CHCHCHC(ads) on Si-terminated MoSi2(112), tetragonal phase by rev-vdW-DF2 -> smallest bond length between C of the adsorbate and Si of the surface 1.86 Å, smallest bond length between C of the adsorbate and Mo of the surface 2.29 Å, longest intra-adsorbate C-C bond length 1.49 Å, maximum C-H bond length within the adsorbate 1.10 Å
CHCHCH adsorbed on the Ni/Si-terminated NiSi(111) surface by rev-vdW-DF2 -> smallest bond length between C of the adsorbate and Si of the surface 1.85 Å, maximum C-H bond length within the adsorbate 1.10 Å, longest intra-adsorbate C-C bond length 1.48 Å
CH3C(CH3)O adsorbate on a Si/Ti-terminated (131) slab of C54-type TiSi2 (bulk axes a < b < c) by rev-vdW-DF2 -> smallest bond length between C of the adsorbate and Si of the surface 2.01 Å, smallest bond length between O of the adsorbate and Ti of the surface 1.84 Å, longest intra-adsorbate C-C bond length 1.53 Å, C–O bond length in the adsorbate 1.43 Å
CN on the silicon-terminated PtSi(011) surface, Miller index referred to axes b < a < c by rev-vdW-DF2 -> smallest bond length between C of the adsorbate and Si of the surface 1.84 Å, C–N bond length in the adsorbate 1.17 Å
CH2CN(CH2)CH2/NiSi2(111) (Si-terminated) by rev-vdW-DF2 -> smallest bond length between C of the adsorbate and Si of the surface 1.93 Å, r(C–C) within the adsorbate 1.34 Å, C–N bond length in the adsorbate 1.44 Å
CH3CCC(CH3)O adsorbed on CsCl-type RuSi(110) with Ru/Si termination by rev-vdW-DF2 -> smallest bond length between C of the adsorbate and Si of the surface 1.88 Å, smallest bond length between C of the adsorbate and Ru of the surface 2.13 Å, smallest bond length between O of the adsorbate and Si of the surface 1.79 Å, longest intra-adsorbate C-C bond length 1.51 Å, C–O bond length in the adsorbate 1.32 Å
trifluoroacetylacetone (enol) adsorbed on bare CoSi2(111), ending in a Si-Co-Si trilayer, non-dissociative adsorption, θ = 0.91 nm⁻² by r²SCAN+rVV10 (remark: distant slab atoms move, so it may depend on the cell's size) -> shortest C_ads–Si_surf bond distance 2.04 Å, shortest O_ads–Si_surf bond distance 1.72 Å
CH3C(O)CHCCH2 adsorbed on Si-terminated IrSi(011) (axes b < a < c) by rev-vdW-DF2 -> smallest bond length between C of the adsorbate and Si of the surface 1.93 Å, smallest bond length between C of the adsorbate and Ir of the surface 2.15 Å, smallest bond length between O of the adsorbate and Si of the surface 1.69 Å, longest intra-adsorbate C-C bond length 1.55 Å, C–O bond length in the adsorbate 1.36 Å